Computed values

We ran r²SCAN on VP$_4$ (C2/c) and found that its product of resistivity and electron mean free path along the least favourable axis is 53.0 ×10⁻¹⁶ Ω m² and its spin polarization of the current is 7 %.

We ran r²SCAN on YMg$_5$Ag (Cmcm) and found that its product of resistivity and electron mean free path along the least favourable axis is 24.5 ×10⁻¹⁶ Ω m².

We ran r²SCAN on Y$_2$Cu$_3$ZnAl$_4$ (P$\bar{4}$m2) and found that its product of resistivity and electron mean free path along the least favourable axis is 14.8 ×10⁻¹⁶ Ω m².

We ran r²SCAN on Ca3Zn3Al2 (Pnma) and found that its product of resistivity and electron mean free path along the least favourable axis is 29.4 ×10⁻¹⁶ Ω m².